Simulation summary

According to r2SCAN, a neutral vacant Ni site (VNi) in monoclinic NiCr₂S₄ (C2/m) (Ni-rich) has an E_form of 1.34 eV. At the r2SCAN on a learned potential's paths level, O vacancy (Va_O) diffusion in triclinic Hf₃ZrO₈ (P1̄) (ion charge: -2, path: the easiest) shows a migration energy barrier of 0.80 eV. According to DD-RSH-CAM, Pb on the Bi site (PbBi) in orthorhombic Bi₂Se₂S (Pnma) (site 4c at 0.01 0.25 0.17) has a (+1/-1) level relative to the valence band maximum of 0.42 eV and a (+1/-1) level's depth below the conduction band minimum of 1.05 eV. According to r2SCAN+rVV10 with HSE06 band edges, a vacant S site (VS) in hexagonal Mo₂SeS₃ (P6̄m2) (site 2g at 0 0 0.31) has a (0/-1) level relative to the valence band maximum of 0.88 eV, a (0/-1) level's depth below the conduction band minimum of 0.36 eV, a (-1/-2) level relative to the valence band maximum of 0.90 eV and a (-1/-2) level's depth below the conduction band minimum of 0.34 eV. At the HSE06 level, a defect pair of an interstitial Li atom and C on the O site (Liᵢ–C_O) in low quartz (silica) (remark: the host may rearrange around C_O–Li_i(+3); C_O–Li_i(+3) may not be converged) shows a net spin moment at charge +3 of 0 μ_B. At the r2SCAN level, the (110) surface plane of orthorhombic GdAl (Pbcm) (outermost layer Gd, subsurface Gd and Gd) shows a displacement of surface gadolinium atoms away from the middle of the slab of -0.16 Å. At the r2SCAN level, the (112̄0) surface plane of hexagonal Ba₃CrS₅ (P6₃/mcm) (outermost layer S, subsurface 2 Ba) shows a displacement of surface sulfur atoms away from the middle of the slab of -0.09 Å. At the r2SCAN with HSE06 band edges level, Fe on the Zn site (FeZn) in rhombohedral ZnAlPSe (R3m) (remark: further charges may be stable) shows a zero-phonon line for electron capture in charge state +1 of 2.17 eV, a relaxation energy for electron capture in charge state +1 of 0.17 eV, a mean phonon energy of the q → q − 1 electron-capture transition with q = +1 of 36 meV, a Huang–Rhys factor (lower bound) for electron capture in the +1 charge state of 4.9, a classical activation energy for non-radiative electron capture by a centre of charge +1 of 5.71 eV and a luminescence peak if a centre of charge +1 captures an electron radiatively of 2.00 eV. At the r2SCAN+rVV10 level, Ba4PdP (P2/m) shows a net magnetic moment of the monolayer of 0.36 μB per formula unit, a monolayer thickness t (top to bottom atomic plane) of 3.34 Å, a repeat distance per layer in the bulk of 7.83 Å and a distance of closest approach between atoms of different layers of 5.13 Å. At the r2SCAN level, a defect pair of Ta on the Hf site and Mg on the Hf site (TaHf–MgHf) in o-hafnia (Pca2₁) shows an E_bind for Mg_Hf⁻² + Ta_Hf⁺¹ ⇌ (Mg_Hf–Ta_Hf)⁻¹ (> 0 is attractive) of 0.48 eV and an E_bind for Mg_Hf⁻² + Ta_Hf⁰ ⇌ (Mg_Hf–Ta_Hf)⁻² (> 0 is attractive) of 0.16 eV. According to r2SCAN, a neutral vacant Pt site (VPt) in hexagonal Y₃PtIn₃Sn₂ (P6̄2m) (Pt-rich) has an E_form of 1.76 eV. According to HSE06, interstitial B diffusion in SiGe (ordered zinc-blende, -1 charge state) has a barrier to long-range migration in 3D of 0.81 eV. According to r2SCAN, the (001) surface of Cu2InSeS2 (Cc) (ending in half a plane of Cu over 2 S) has a WF of 5.43 eV. According to r2SCAN, the (010) surface plane of orthorhombic Zr₅Ga (Cmmm) (outermost layer 2 Zr, subsurface ZrGa) has a direction-averaged surface stress (tensile positive) of 2.5 N/m. At the HSE06 level, a defect pair of a vacant N site and O on the N site (VN–ON) in c-boron nitride (remark: O_N–v_N can rearrange into a lower defect; at or just beyond a band edge in HSE06) shows a (+3/+2) level relative to the valence band maximum of -0.03 eV and a (+3/+2) level's depth below the conduction band minimum of 5.82 eV. According to HSE06, a disordered solid solution of Sc₀.₂₅Bi₀.₇₅VO₄ (I4₁/amd) has a gap from the valence-band maximum to the Γ-point conduction-band edge of 4.04 eV.